Calculated properties

According to scalar-relativistic CCSD(T), an isolated system of one neutral iron atom and one neutral arsenic atom (state: lowest found, energy reference: free atoms) (remark: not checked against measurements) has an interaction energy (0.9 Å apart) of 167.7 eV, an interaction energy (1.1 Å apart) of 63.34 eV, an interaction energy (1.2 Å apart) of 39.46 eV, an interaction energy (1.3 Å apart) of 24.47 eV, an interaction energy (1.4 Å apart) of 14.73 eV and an interaction energy (1.5 Å apart) of 8.695 eV.
At the scalar-relativistic r2SCAN level, an isolated system of one neutral silicon atom and one neutral chlorine atom (state: lowest found, energy reference: free atoms) (remark: not checked against measurements) shows an interaction energy (0.9 Å apart) of 101.7 eV, an interaction energy (1 Å apart) of 68.57 eV, an interaction energy (1.1 Å apart) of 44.34 eV, an interaction energy (1.2 Å apart) of 27.05 eV, an interaction energy (1.3 Å apart) of 15.29 eV and an interaction energy (1.4 Å apart) of 7.541 eV.
According to scalar-relativistic CCSD(T), an isolated system of one neutral lithium atom and one neutral tantalum atom (state: lowest found, energy reference: free atoms) (remark: not checked against measurements; lacks spin-orbit coupling, which matters here) has an interaction energy (2.2 Å apart) of -0.613 eV.
According to scalar-relativistic MP2, an isolated system of one neutral bromine atom and one neutral osmium atom (state: lowest found, energy reference: free atoms) (remark: not checked against measurements; lacks spin-orbit coupling, which matters here) has an interaction energy (1.1 Å apart) of 133.9 eV, an interaction energy (1.2 Å apart) of 83.50 eV, an interaction energy (1.3 Å apart) of 51.89 eV, an interaction energy (1.4 Å apart) of 31.81 eV, an interaction energy (1.5 Å apart) of 18.99 eV and an interaction energy (1.6 Å apart) of 10.71 eV.
At the scalar-relativistic CCSD(T) level, an isolated system of one neutral sulfur atom and one neutral bromine atom (state: lowest found, energy reference: free atoms) (remark: not checked against measurements) shows an interaction energy (0.4 Å apart) of 2049.7 eV, an interaction energy (0.45 Å apart) of 1519.8 eV, an interaction energy (0.5 Å apart) of 1128.2 eV, an interaction energy (0.6 Å apart) of 625.4 eV, an interaction energy (0.7 Å apart) of 374.4 eV and an interaction energy (0.8 Å apart) of 240.4 eV.
According to scalar-relativistic r2SCAN, an isolated system of one neutral hydrogen atom and one neutral arsenic atom (state: lowest found, energy reference: free atoms) (remark: not checked against measurements) has an interaction energy (1.2 Å apart) of -1.408 eV and an interaction energy (1.3 Å apart) of -2.342 eV.
At the scalar-relativistic CCSD(T) level, an isolated system of one neutral barium atom and one neutral bismuth atom (state: lowest found, energy reference: free atoms) (remark: not checked against measurements) shows an interaction energy (1 Å apart) of 408.4 eV and an interaction energy (1.1 Å apart) of 269.7 eV.
According to scalar-relativistic r2SCAN, an isolated system of one neutral hydrogen atom and one neutral gold atom (state: lowest found, energy reference: free atoms) (remark: not checked against measurements) has an interaction energy (0.07 Å apart) of 8519.8 eV, an interaction energy (0.1 Å apart) of 4845.1 eV, an interaction energy (0.125 Å apart) of 3307.3 eV, an interaction energy (0.15 Å apart) of 2358.0 eV, an interaction energy (0.2 Å apart) of 1306.6 eV and an interaction energy (0.25 Å apart) of 798.0 eV.